First-principles data

| formula | case | method | remark | result |
|---|---|---|---|---|
| gaseous SnH2(CO) | name: carbonyldihydridotin | CCSD(T)//ωB97X-D3(BJ) | not checked against measurements | adiabatic electron affinity (the anion is in loosely held pieces) 0.86 eV; anion vertical detachment energy (the anion is in loosely held pieces) 1.23 eV |
| gaseous PtHMe(cod) | name: (1,5-cyclooctadiene)hydrido(methyl)platinum | B2GP-PLYP-D3(BJ)//ωB97X-D3(BJ) | not checked against measurements; the ion is at best metastable; a dipole-bound anion wouldn't show in this basis | adiabatic electron affinity -0.08 eV |